Simulation summary

optB88-vdW//r2SCAN+rVV10 run on clean (0001) surface of ruthenium, reaction [C2H5S]* + Ru(tmm)(CO)3 → [C2H5S]Ru(tmm)(CO)2* + CO (Ru(tmm)(CO)3 = tricarbonyl(trimethylenemethane)ruthenium) at a full inhibitor layer of ethanethiol (bound by EtSH → C2H5S* + ½ H2; 6.3 per nm²), slab cell with a surface area of 1.57 nm² (remark: not checked against measurements; from a constrained structure, not a true saddle) finished: ΔETS (vs. separated reactants) = 4.61 eV, energy barrier with respect to the adsorbed state = 5.06 eV
ωB97M-V//r2SCAN+rVV10 run on a-SiO2 slab with 4.1 surface OH per nm², reaction O-[C3H9Si]* + Ta(NMe2)5 → O-Ta(NMe2)4* + [C3H9Si]NMe2 (Ta(NMe2)5 = pentakis(dimethylamido)tantalum) at a full inhibitor layer of (dimethylamino)trimethylsilane (bound by SiMe3(NMe2) + H* → SiC3H9* + C2H7N; 2.8 per nm²), slab cell with a surface area of 1.45 nm² (remark: not checked against measurements; from a constrained structure, not a true saddle; one patch of a glass that a learned potential made; the slab has a lower form) finished: ΔETS (vs. separated reactants) = 2.65 eV, energy barrier with respect to the adsorbed state = 3.41 eV
rev-vdW-DF2//r2SCAN+rVV10 run on clean (110) surface of tungsten, reaction Ru(tmm)(CO)3 → Ru(tmm)(CO)2* + CO* (Ru(tmm)(CO)3 = tricarbonyl(trimethylenemethane)ruthenium) at a full inhibitor layer of butanal (bound by butanal → C4H7O* + ½ H2; 4.0 per nm²), slab cell with a surface area of 1.48 nm² (remark: not checked against measurements; the inhibitors move aside, over an unknown barrier) finished: ΔETS (vs. separated reactants) = 1.17 eV, energy barrier with respect to the adsorbed state = 1.50 eV, change in transition-state energy on inhibition, inhibited minus uninhibited, most favourable site on each surface = 6.09 eV, E(adsorbed products) − E(separated reactants) = 0.16 eV
optB88-vdW//r2SCAN+rVV10 run on amorphous Si3N4 with 4.3 NH2 and 4.3 NH per nm², reaction [C2H3O2]* + Ru(cymene)(chd) → [C2H3O2]Ru(cymene)* + chd (Ru(cymene)(chd) = (1,3-cyclohexadiene)(p-cymene)ruthenium) at a full inhibitor layer of acetic acid (bound by AcOH + NH2* → C2H3O2* + NH3; 4.3 per nm²), 1.16 nm² cell (remark: not checked against measurements; from a constrained structure, not a true saddle; its edge-sharing tetrahedra may be unusually reactive; one patch of a glass that a learned potential made; the slab has a lower form; the true top may be higher) finished: ΔETS (vs. separated reactants) = 2.14 eV, energy barrier with respect to the adsorbed state = 3.37 eV
rev-vdW-DF2//r2SCAN+rVV10 run on amorphous Al2O3 with 7.2 OH per nm², reaction MoO2Br2 → MoO2Br* + Br* at a full inhibitor layer of acetylacetone (enol) (bound by Hacac + OH* → C5H7O2* + H2O; 3.6 per nm²), less one molecule per cell,, 1.11 nm² cell (remark: not checked against measurements; from a constrained structure, not a true saddle; one patch of a glass that a learned potential made; the slab has a lower form) finished: ΔETS (vs. separated reactants) = 0.25 eV, energy barrier with respect to the adsorbed state = 1.05 eV, change in transition-state energy on inhibition, inhibited minus uninhibited, most favourable site on each surface = 0.40 eV
rev-vdW-DF2//r2SCAN+rVV10 run on amorphous HfO2 with 6.7 OH per nm², reaction [C2F3O2]* + HfCp(NMe2)3 → NMe2* + [C2F3O2]Hf(C5H5)(NMe2)2* (HfCp(NMe2)3 = (cyclopentadienyl)tris(dimethylamido)hafnium) at a full inhibitor layer of CF3COOH (bound by CF3COOH + OH* → C2O2F3* + H2O; 4.2 per nm²), 1.19 nm² cell (remark: not checked against measurements; an unconfirmed saddle; one patch of a glass that a learned potential made) finished: ΔETS (vs. separated reactants) = 0.86 eV, energy barrier with respect to the adsorbed state = 1.42 eV